First-principles data

PdAg5 (space group No. 65), +2.4% biaxial (100) strain at constant perpendicular cell length; optB88-vdW; density of states within about 0.2 eV of the Fermi energy 0.264 states/eV per atom